Within r2SCAN, intermetallic ZrGaAl6 (Cmmm, orthorhombic) is found to have an average net Bader charge per Zr atom of 0.85 e, an average net Bader charge per Ga atom of -0.94 e and an average net Bader charge per Al atom of 0.01 e.

intermetallic Pd5Pt2Cu4 (C2/m, monoclinic) was studied in r2SCAN, where its average net Bader charge per Pd atom equals -0.10 e, its average net Bader charge per Pt atom equals -0.37 e and its average net Bader charge per Cu atom equals 0.30 e.

the zirconium manganese germanide Zr2Mn3Ge (C2/m, monoclinic) was studied in r2SCAN, where its average net Bader charge per Zr atom equals 1.18 e, its average net Bader charge per Mn atom equals -0.39 e and its average net Bader charge per Ge atom equals -1.19 e.

Within r2SCAN, intermetallic Mg4ZnGa2 (Cmcm, orthorhombic) is found to have an average net Bader charge per Mg atom of 1.46 e, an average net Bader charge per Zn atom of -2.22 e and an average net Bader charge per Ga atom of -1.81 e.

the bismuth cadmium vanadium oxide BiCdVO5 (Pna21, orthorhombic) was studied in r2SCAN, where its average net Bader charge per Bi atom equals 2.00 e, its average net Bader charge per Cd atom equals 1.39 e, its average net Bader charge per V atom equals 2.26 e and its average net Bader charge per O atom equals -1.13 e.

intermetallic La2Pd4AgGa3 (P-4m2, tetragonal) was studied in r2SCAN, where its average net Bader charge per La atom equals 1.62 e, its average net Bader charge per Pd atom equals -0.85 e, its average net Bader charge per Ag atom equals -0.26 e and its average net Bader charge per Ga atom equals 0.14 e.

Within r2SCAN+rVV10, C10H18AgN3O6 (P-1, triclinic) is found to have an average net Bader charge per Ag atom of 0.57 e, an average net Bader charge per C atom of 0.27 e, an average net Bader charge per O atom of -1.01 e, an average net Bader charge per N atom of -0.65 e and an average net Bader charge per H atom of 0.27 e.

C6H18Mn2O16 (P-1, triclinic) was studied in r2SCAN+U+rVV10, where its average net Bader charge per Mn atom equals 1.61 e, its average net Bader charge per H atom equals 0.58 e, its average net Bader charge per C atom equals 1.16 e and its average net Bader charge per O atom equals -1.28 e.

C4H5O3F3 (P-1, triclinic) was studied in r2SCAN+rVV10, where its average net Bader charge per C atom equals 1.04 e, its average net Bader charge per H atom equals 0.30 e, its average net Bader charge per O atom equals -1.21 e and its average net Bader charge per F atom equals -0.68 e.

Within r2SCAN, intermetallic V3CrMn (Cmcm, orthorhombic) is found to have an average net Bader charge per V atom of 0.42 e, an average net Bader charge per Cr atom of -0.37 e and an average net Bader charge per Mn atom of -0.89 e.

Within r2SCAN, the yttrium niobium indium carbide Y4Nb2In3C3 (C2/c, monoclinic) is found to have an average net Bader charge per Y atom of 1.65 e, an average net Bader charge per Nb atom of 1.24 e, an average net Bader charge per In atom of -0.97 e and an average net Bader charge per C atom of -2.06 e.

the lithium yttrium indium chloride LiYIn2Cl6 (P21/c, monoclinic) was studied in r2SCAN+rVV10, where its average net Bader charge per Li atom equals 0.92 e, its average net Bader charge per Y atom equals 2.17 e, its average net Bader charge per In atom equals 0.82 e and its average net Bader charge per Cl atom equals -0.79 e.

the gallium tin selenide GaSn4Se6 (Cc, monoclinic) was studied in r2SCAN+rVV10, where its average net Bader charge per Ga atom equals 1.05 e, its average net Bader charge per Sn atom equals 0.95 e and its average net Bader charge per Se atom equals -0.81 e.

Within r2SCAN, intermetallic Mn4Co3Rh (I4/mmm, tetragonal) is found to have an average net Bader charge per Mn atom of 0.56 e, an average net Bader charge per Co atom of -0.42 e and an average net Bader charge per Rh atom of -1.00 e.

intermetallic LaZn7 (Immm, orthorhombic) was studied in r2SCAN, where its average net Bader charge per La atom equals 1.50 e and its average net Bader charge per Zn atom equals -0.21 e.

Within r2SCAN, intermetallic YNi2In3 (Cmcm, orthorhombic) is found to have an average net Bader charge per Y atom of 1.54 e, an average net Bader charge per Ni atom of -0.67 e and an average net Bader charge per In atom of -0.07 e.

the strontium cadmium oxide Sr3CdO4 (Cmmm, orthorhombic) was studied in r2SCAN, where its average net Bader charge per Sr atom equals 1.54 e, its average net Bader charge per Cd atom equals 1.15 e and its average net Bader charge per O atom equals -1.44 e.

Within r2SCAN, the francium lithium chloride FrLi3Cl4 (Cmcm, orthorhombic) is found to have an average net Bader charge per Fr atom of 0.87 e, an average net Bader charge per Li atom of 0.91 e and an average net Bader charge per Cl atom of -0.90 e.

Within r2SCAN, BaInGa (P-6m2) is found to have an average net Bader charge per Ba atom of 1.26 e, an average net Bader charge per In atom of -0.58 e and an average net Bader charge per Ga atom of -0.68 e.

Within r2SCAN, the zirconium cobalt silicide ZrCo4Si2 (P42/mnm, tetragonal) is found to have an average net Bader charge per Zr atom of 1.65 e, an average net Bader charge per Co atom of -0.24 e and an average net Bader charge per Si atom of -0.35 e.

the cerium thulium sulfide Ce4Tm11S22 (C2/m, monoclinic) was studied in r2SCAN, where its average net Bader charge per Ce atom equals 1.86 e, its average net Bader charge per Tm atom equals 1.98 e and its average net Bader charge per S atom equals -1.33 e.

AlNaO6Si2 jadeite was studied in r2SCAN, where its average net Bader charge per Na atom equals 0.89 e, its average net Bader charge per Al atom equals 2.61 e, its average net Bader charge per Si atom equals 3.34 e and its average net Bader charge per O atom equals -1.69 e.

Within r2SCAN+U, the manganese iron niobium oxide MnFe3Nb8O24 (P1, triclinic) is found to have an average net Bader charge per Mn atom of 1.63 e, an average net Bader charge per Fe atom of 1.56 e, an average net Bader charge per Nb atom of 2.84 e and an average net Bader charge per O atom of -1.21 e.

BrHHfTe (R3m, rhombohedral) was studied in r2SCAN+rVV10, where its average net Bader charge per Hf atom equals 1.91 e, its average net Bader charge per H atom equals -0.59 e, its average net Bader charge per Te atom equals -0.70 e and its average net Bader charge per Br atom equals -0.62 e.

Within r2SCAN, intermetallic LaMgPdZn2 (Imm2, orthorhombic) is found to have an average net Bader charge per La atom of 1.48 e, an average net Bader charge per Mg atom of 1.47 e, an average net Bader charge per Pd atom of -1.53 e and an average net Bader charge per Zn atom of -0.71 e.

C17H18O (P-1, triclinic) was studied in r2SCAN+rVV10, where its average net Bader charge per C atom equals 0.03 e, its average net Bader charge per H atom equals 0.04 e and its average net Bader charge per O atom equals -1.22 e.

Within r2SCAN+rVV10, C9H14N4O4 (P21) is found to have an average net Bader charge per C atom of 0.69 e, an average net Bader charge per H atom of 0.20 e, an average net Bader charge per O atom of -1.18 e and an average net Bader charge per N atom of -1.05 e.

intermetallic LiCuZn6 (Pmm2, orthorhombic) was studied in r2SCAN, where its average net Bader charge per Li atom equals 0.84 e, its average net Bader charge per Cu atom equals -0.18 e and its average net Bader charge per Zn atom equals -0.11 e.

Within r2SCAN, AsC2Zr3 (P63/mmc, hexagonal) is found to have an average net Bader charge per Zr atom of 1.87 e, an average net Bader charge per C atom of -2.11 e and an average net Bader charge per As atom of -1.40 e.

Cu10S13Te4 (Cm, monoclinic) was studied in r2SCAN, where its average net Bader charge per Cu atom equals 0.53 e, its average net Bader charge per Te atom equals 1.01 e and its average net Bader charge per S atom equals -0.72 e.

Within r2SCAN+rVV10, Cs2RuCl6 (Fm-3m) is found to have an average net Bader charge per Cs atom of 0.87 e, an average net Bader charge per Ru atom of 1.43 e and an average net Bader charge per Cl atom of -0.53 e.

Ba2PuTiO6 (Fm-3m) was studied in r2SCAN+U, where its average net Bader charge per Ba atom equals 1.58 e, its average net Bader charge per Pu atom equals 2.38 e, its average net Bader charge per Ti atom equals 2.39 e and its average net Bader charge per O atom equals -1.32 e.